DFT results

HSE06 gives L12 trinickel silicide an average DOS within approximately ±0.4 eV of the Fermi level of 0.407 states/eV per atom.
LDA predicts that Ru3Ir2Co (P-3m1) has an average DOS within approximately ±0.4 eV of the Fermi level of 1.109 states/eV per atom, a DOS spin polarization near E_F of -3.32 % and a largest on-site spin moment of 0.979 μB.
HSE06 gives Ta2W6NbMo (Amm2) an average DOS within approximately ±0.4 eV of the Fermi level of 0.393 states/eV per atom and an energy relative to the composition-weighted average of TaW3Mo and TaW3Nb in their Fmm2 forms of -19.71 meV/atom.
AM05 gives CaMg2Rh (Pnma) an average DOS within approximately ±0.4 eV of the Fermi level of 0.492 states/eV per atom.
mBEEF predicts that titanium at the silicon position in B20 nickel monosilicide (1/16 substitution) has an average DOS within approximately ±0.4 eV of the Fermi level of 0.402 states/eV per atom.
PBEsol gives magnesium at the bismuth position (site 1 of 2) in rhombohedral barium bismuthate (12.5% Mg-doped) an average DOS within approximately ±0.4 eV of the Fermi level of 0.089 states/eV per atom.
HISS predicts that a neutral copper vacancy (9-fold site) in LaCu4Ga6 (P-6m2) (33-atom supercell) has an average DOS within approximately ±0.4 eV of the Fermi level of 0.268 states/eV per atom.
PBEsol predicts that a neutral zirconium vacancy in Zr2WSi2 (P4/mbm) (30-atom supercell) has an average DOS within approximately ±0.4 eV of the Fermi level of 0.459 states/eV per atom.
HSE06 predicts that Y3Al2S6 (C2/m) has an average DOS within approximately ±0.4 eV of the Fermi level of 0.411 states/eV per atom.
LDA predicts that a neutral Al vacancy (next to 9 Al and 5 Co) in Co2Al3 (I4/mmm) (25-atom cell) has an average DOS within approximately ±0.4 eV of the Fermi level of 0.531 states/eV per atom, a DOS spin polarization near E_F of 7.54 %, a net spin magnetic moment per cell of 2.851 μB and a largest on-site spin moment of 0.409 μB.
optB86b-vdW gives a neutral ruthenium vacancy (14-fold site) in Ru3GeSi2 (P4/mmm) (24-atom supercell) an average DOS within approximately ±0.4 eV of the Fermi level of 0.284 states/eV per atom.
PBEsol predicts that gadolinium at the titanium position in A15 Ti3Au (1/24 substitution) has an average DOS within approximately ±0.4 eV of the Fermi level of 1.139 states/eV per atom, a DOS spin polarization near E_F of -0.91 %, a net spin magnetic moment per cell of 7.218 μB and a largest on-site spin moment of 6.844 μB.
PBEsol predicts that Al substituting for Zn in SrLa3Zn2 (P4/mmm) (1 in 8) has an average DOS within approximately ±0.4 eV of the Fermi level of 1.136 states/eV per atom.
mBEEF gives La4Bi3Te (I4/mmm) an average DOS within approximately ±0.4 eV of the Fermi level of 0.376 states/eV per atom.
PBEsol gives TiVRuSi2 (Pmc21) an average DOS within approximately ±0.4 eV of the Fermi level of 0.876 states/eV per atom.
LDA predicts that a neutral Co interstitial in Sc6CoTe2 (P-62m) (27-atom cell) has an average DOS within approximately ±0.4 eV of the Fermi level of 0.918 states/eV per atom.
HSE06 predicts that BaPd2Cu3 (P6/mmm) has an average DOS within approximately ±0.4 eV of the Fermi level of 0.241 states/eV per atom.
r2SCAN gives Ti2CoCu2 (I4/mmm) an average DOS within approximately ±0.4 eV of the Fermi level of 0.950 states/eV per atom.
r²SCAN+SOC gives a neutral Ga-on-Ti antisite (14-fold site) in Ti4GaC2 (Cmcm) (42-atom cell) an average DOS within approximately ±0.4 eV of the Fermi level of 0.485 states/eV per atom.
vdW-DF3-opt1 predicts that lead at the germanium position (site 2 of 2) in ordered Sr0.5Ca0.5RhGe (P4mm) (12.5% Pb-doped) has an average DOS within approximately ±0.4 eV of the Fermi level of 0.599 states/eV per atom.
r2SCAN gives antimony at the zirconium position in AlB2-type zirconium diboride (12.5% Sb-doped) an average DOS within approximately ±0.4 eV of the Fermi level of 0.161 states/eV per atom.
PBEsol gives chromium at the manganese position in HfMnPd6 (P63/mmc) (16.7% Cr-doped) an average DOS within approximately ±0.4 eV of the Fermi level of 0.701 states/eV per atom, a DOS spin polarization near E_F of 17.23 %, a net spin magnetic moment per cell of 21.6 μB and a largest on-site spin moment of 3.881 μB.
HSE06 predicts that Cu3AsS4 (P-43m) has an average DOS within approximately ±0.4 eV of the Fermi level of 0.125 states/eV per atom.
rVV10 predicts that ordered PtS0.75Se1.25 (Cm) has an average DOS within approximately ±0.4 eV of the Fermi level of 0.238 states/eV per atom.